First-principles data

## YMgCo2Ge2 [No. 164]
DFT-r2SCAN results
B_0: 104 GPa

## Fr3UF7 [Cm]
DFT-HSE06 results
calculated E_g (direct): 3.65 eV

## SrCr2PaO8 [No. 119]
DFT-HSE06 results
calculated VBM–CBM gap: 2.04 eV

## Rb6OI2Cl2 [No. 12]
r²SCAN+rVV10 results
4p-projected electron count per Rb site in the occupied bands: 6.0
occupied Rb 4p band centre relative to the VBM: -11.18 eV
2p-projected electron count per O site in the occupied bands: 5.4
occupied O 2p band centre relative to the VBM: -0.05 eV
5p-projected electron count per I site in the occupied bands: 5.7
occupied I 5p band centre relative to the VBM: -2.45 eV

## TiNbNi [No. 69]
DFT-r2SCAN results
Ti-site V_zz: 2.11 ×10²¹ V/m²
Ti-site field-gradient asymmetry parameter: 0.04
magnitude of the Ti quadrupole coupling constant: 12.6 MHz
highest Ti NQR frequency: 2.70 MHz
Nb-site V_zz: 11.9 ×10²¹ V/m²
Nb-site field-gradient asymmetry parameter: 0.82

## K3LiNp2S6 [No. 12]
r²SCAN+rVV10 results
electron DOS mass m_de: 11 m₀
effective DOS N_c (T = 300 K): 9e+20 cm^-3
spacing of the two lowest conduction bands in the spin channel of the CBM: 0.04 eV
effective mass (holes): 16 m₀
hole DOS effective mass: 14 m₀
valence band effective density of states N_v at 300 K: 1.4e+21 cm^-3

## ScVC2 [No. 194]
DFT-r2SCAN results
nearest-neighbour C–C distance: 1.59 Å
shortest V–C distance: 2.05 Å
shortest Sc–C distance: 2.40 Å

## Cs2PoBr4Cl2 [No. 139]
r²SCAN shifted to the HSE06 gap + SOC results
n_⊥c (λ = 589 nm): 2.42
n (E ∥ c, λ = 589 nm): 2.13

## CaV2Ir2 [No. 139]
DFT-r2SCAN results
Ca-site V_zz: 1.21 ×10²¹ V/m²
Ca-site field-gradient asymmetry parameter: 0.00
magnitude of the Ca quadrupole coupling constant: 1.19 MHz
highest Ca NQR frequency: 0.255 MHz
V-site V_zz: 2.92 ×10²¹ V/m²
V-site field-gradient asymmetry parameter: 0.00

## RbVO2(IO3)2 [P-1]
DFT-r2SCAN results
24 component of the elastic stiffness tensor in Voigt notation: -6.8 GPa
25 component of the elastic stiffness tensor in Voigt notation: -0.5 GPa
26 component of the elastic stiffness tensor in Voigt notation: 1.3 GPa
34 component of the elastic stiffness tensor in Voigt notation: -6.3 GPa
35 component of the elastic stiffness tensor in Voigt notation: -0.2 GPa
36 component of the elastic stiffness tensor in Voigt notation: 0.6 GPa

## SrMg2Pt3 [No. 191]
DFT-r2SCAN results
strontium 4d density of states at the Fermi energy per eV per strontium atom: 0.46
platinum 5d density of states at the Fermi energy per eV per platinum atom: 0.25

## YPuO4 [No. 123]
r²SCAN+U results
energy above the convex hull: 41 meV/atom
mass density: 8.78 g/cm^3

## WNi2Ru [No. 123]
DFT-r2SCAN results
Bader partial charge averaged over W sites: 0.85 e
Bader partial charge averaged over Ni sites: -0.20 e
Bader partial charge averaged over Ru sites: -0.45 e

## BaGaPaO5 [C2/c]
DFT-r2SCAN results
calculated E_g (direct): 3.72 eV
calculated fundamental gap including spin–orbit effects: 3.42 eV

## Na2LiPuBr6 [No. 146]
r²SCAN+rVV10 results
shortest Li–Br distance: 2.70 Å
shortest Pu–Br distance: 2.86 Å
shortest Na–Br distance: 2.87 Å

## indium manganite (MnInO3) [No. 194]
GW (G0W0@r²SCAN) results
calculated VBM–CBM gap: 1.42 eV